Computed values

With HSE06 on r2SCAN geometries, we obtain for an In atom (neighbours O at 2.00, 2.05 and 2.23 Å; nearest metal In at 3.07 Å; 2.52 Å from the defect) with the most spin in its sphere at an O vacancy holding one H (charge 0; as H on metal; the missing O was bonded to 1 In and 3 Zn; nearest metals Zn at 1.9 Å, Zn at 2.1 Å, Zn at 2.3 Å, In at 2.5 Å and Ga at 3.7 Å) in a-InGaZnO₄ model prepared by cooling at 270 K/ps (remark: a learned potential made the glass; the structure isn't a minimum in HSE06; this form is never the stable one in HSE06) a net s spin on the atom (in its PAW sphere) of 0.192 electrons, a net p spin on the atom (in its PAW sphere) of 0.100 electrons and a net d spin on the atom (in its PAW sphere) of 0.001 electrons.